According to DFT (r2SCAN), A15 Nb₃Al (uniaxially strained by -1% along [001]) has a density of 7.294 g/cm³, a mean distance to the nearest neighbour of 2.639 Å, a shortest distance from Al to its first shell of neighbours of 2.890 Å, a longest distance from Al to its first shell of neighbours of 2.903 Å and a mean transverse strain of 0.448 %. When unstrained Nb3Al (Pm-3n) is measured, the density is 7.29 g/cm³. At the DFT (r2SCAN) level, Ga₂GeSe₅ (Cmcm) shows a density of 4.539 g/cm³, a mean distance to the nearest neighbour of 2.403 Å, a lattice constant a of 5.812 Å, a lattice constant b of 13.85 Å, a lattice constant c of 11.03 Å and a mean distance from the Se site to its first shell of neighbours of 2.638 Å. According to r2SCAN+rVV10, NaNCO (Cm) has a density of 2.016 g/cm³, a mean distance to the nearest neighbour of 1.494 Å, a lattice constant a of 6.497 Å, a lattice constant b of 12.38 Å, a lattice constant c of 5.333 Å and a β of the conventional cell of 93.00 °. According to DFT (r2SCAN), Cu₇Ag (Fm-3m) has a density of 9.376 g/cm³, a mean distance to the nearest neighbour of 2.587 Å, a lattice constant a of 7.316 Å and a mean distance from the Cu site to its 12 nearest neighbours of 2.587 Å. According to DFT-PBEsol, Ca₃LuNP₂ (Immm) has a density of 4.173 g/cm³, a mean distance to the nearest neighbour of 2.500 Å, a lattice constant a of 4.487 Å, a lattice constant b of 4.491 Å, a lattice constant c of 14.66 Å and a mean distance from the Lu site to its 2 nearest neighbours of 2.244 Å. According to rev-vdW-DF2, MoReS₄ (P-6m2) has a density of 6.426 g/cm³, a mean distance to the nearest neighbour of 2.408 Å, a lattice constant a of 3.175 Å, a lattice constant c of 12.15 Å and a mean distance from the S site to its 3 nearest neighbours of 2.408 Å. At the hybrid DFT (HSE06) level, YbNbO₄ (I4₁/amd) shows a density of 6.575 g/cm³, a mean distance to the nearest neighbour of 1.895 Å, a lattice constant a of 7.114 Å, a lattice constant c of 6.587 Å and a mean distance from the Nb site to its 4 nearest neighbours of 1.830 Å. At the hybrid DFT (HSE06) level, YVIr₂Sb₂ (Pmn2₁) shows a density of 10.39 g/cm³, a mean distance to the nearest neighbour of 2.554 Å, a lattice constant a of 4.446 Å, a lattice constant b of 8.827 Å, a lattice constant c of 6.256 Å and a mean distance from the V site to its 4 nearest neighbours of 2.572 Å. According to DFT-PBEsol, TaAu6Sb (P4/mmm) has a density of 16.99 g/cm³, a mean distance to the nearest neighbour of 2.876 Å, a lattice constant a of 4.186 Å, a lattice constant c of 8.282 Å and a mean distance from the Au site to its 12 nearest neighbours of 2.950 Å. According to DFT (r2SCAN), C14 Mo₂Co₃Si has a density of 9.292 g/cm³, a mean distance to the nearest neighbour of 2.422 Å, a lattice constant a of 4.723 Å and a mean distance from the Mo site to its 16 nearest neighbours of 2.752 Å. According to DFT-PBEsol, Ca₃PdGa₃Sn₂ (P-62m) has a density of 5.603 g/cm³, a mean distance to the nearest neighbour of 2.836 Å, a lattice constant a of 7.205 Å, a lattice constant c of 4.438 Å and a mean distance from the Ca site to its first shell of neighbours of 2.931 Å. At the DFT-PBEsol level, KNa₂Au₃AsP (Cm) (Cm atomic arrangement) shows a density of 7.054 g/cm³, a mean distance to the nearest neighbour of 2.705 Å, a lattice constant a of 9.997 Å, a lattice constant b of 17.30 Å, a lattice constant c of 7.200 Å and a β of the conventional cell of 117.5 °. At the DFT (r2SCAN) level, TiCu2 (Cmcm) shows a density of 7.306 g/cm³, a mean distance to the nearest neighbour of 2.581 Å, a lattice constant a of 3.739 Å, a lattice constant b of 11.06 Å, a lattice constant c of 3.845 Å and a mean distance from the Cu site to its first shell of neighbours of 2.646 Å. According to DFT-PBEsol, Au3Ga (R3) has a density of 16.15 g/cm³, a mean distance to the nearest neighbour of 2.672 Å, a lattice constant a of 9.811 Å, a lattice constant c of 12.22 Å and a shortest distance from Au to another atom of 2.569 Å. At the DFT (r2SCAN) level, Zr₃Nb₅Si₈ (Pm) shows a density of 6.192 g/cm³, a mean distance to the nearest neighbour of 2.534 Å, a lattice constant a of 6.695 Å, a lattice constant b of 3.752 Å, a lattice constant c of 10.28 Å and a β of the conventional cell of 90.38 °. At the DFT-PBEsol level, Li₂SrGeSe₄ (I-42m) shows a density of 4.306 g/cm³, a mean distance to the nearest neighbour of 2.525 Å, a lattice constant a of 6.902 Å, a lattice constant c of 7.934 Å and a mean distance from the Sr site to its 8 nearest neighbours of 3.246 Å.